Computed values

Formula, Symmetry, Case, Functional, Remark, Result
a-Si3N4 with 4.3 NH2 sites and 4.3 NH sites per nm² of surface, -, "F atom (in F3Si; bonded to Si; one of 3 alike) of reacted SiF4 (split into F3Si (on N) and F (on Si)), 0.86 nm⁻² coverage", r²SCAN+rVV10, "one small patch, and a learned potential made the glass; the surface is metastable, as it has a lower form; other products may be lower", bond length F-Si 1.59 Å; height above the adsorbate-free surface's top heavy atom 0.8 Å
α-quartz silicon(IV) oxide, P3_221, "defect pair of S at the O position and an interstitial F atom, charge state 0, C1 symmetry", RPBE at r²SCAN's lattice, -, bond length F-Si (at the defect) 1.626 Å
4H-carborundum, P6_3mc, "defect pair of F at the C position and Ti at the Si position, 4H, q = +3, C1 defect symmetry", PBEsol at r²SCAN's lattice, -, bond length F-Si (the shortest at the defect) 2.000 Å
clean (0001) surface of ruthenium, -, "F atom (bonded to Si; one of 2 alike) of intact adsorbed SiF2, 0.99 nm⁻² coverage", r²SCAN+rVV10, -, bond length F-Si 1.59 Å; height above the adsorbate-free surface's top heavy atom 3.2 Å
diamond cubic Si, Fd-3m, "interstitial F next to interstitial F, charge 0, C2h symmetry", r2SCAN, further local modes may be missing, "bond length F-Si (the 2nd shortest at the defect, 64-site cell, one k-point) 1.754 Å; bond length F-Si (the shortest at the defect, 64-site cell, one k-point) 1.754 Å; net spin moment 0 μB"
Si2N2O, Cmc21, "F on O's site next to a vacancy of Si, charge -3, C1 symmetry", r2SCAN, -, bond length F-Si (at the defect) 1.576 Å; net spin moment 0 μB
clean AlN(10-10), -, "F atom (in F3Si; bonded to Si; one of 2 alike) of reacted SiF4 (split into F3Si (on Al and N) and F (on Al)), 1.08 nm⁻² coverage", r²SCAN+rVV10, other products may be lower, bond length F-Si 1.56 Å; height above the adsorbate-free surface's top heavy atom 2.6 Å
bare CoSi2(111) slab whose topmost trilayer is Si–Co–Si, -, "F atom (bonded to Si of the surface; one of 3 alike) of reacted ClF3 (split into Cl (on Si) and 3 × F (on Si)), 0.91 nm⁻² coverage", r²SCAN+rVV10, other products may be lower, bond length F-Si (to the surface) 1.60 Å; height above the adsorbate-free surface's top heavy atom 1.4 Å
clean (111) surface of iridium, -, "F atom (bonded to Si; one of 2 alike) of intact adsorbed SiF2, 0.98 nm⁻² coverage", r²SCAN+rVV10, -, bond length F-Si 1.59 Å; height above the adsorbate-free surface's top heavy atom 3.0 Å
hafnium(IV) silicate, I4_1/amd, "defect pair of F at the O position and a Hf vacancy, charge state -3, Cs symmetry", HSE06 at r²SCAN's lattice, -, bond length F-Si (at the defect) 1.612 Å
"hydroxylated monoclinic HfO2(-111), with 2.3 terminal OH and 2.3 bridging OH per nm²", -, "F atom (bonded to Si, and to Hf of the surface; one of 2 alike) of intact adsorbed SiF4, coverage 0.76 per nm²", r²SCAN+rVV10, -, bond length F-Si 1.72 Å; bond length F-Hf (to the surface) 2.28 Å; height above the adsorbate-free surface's top heavy atom 0.3 Å
bare a-InGaZnO4, -, "F atom (bonded to Si, and to Ga of the surface) of intact adsorbed SiF4, 0.86 nm⁻² coverage", r²SCAN+rVV10, "one small patch, and a learned potential made the glass", bond length F-Si 1.72 Å; bond length F-Ga (to the surface) 2.10 Å; height above the adsorbate-free surface's top heavy atom -0.1 Å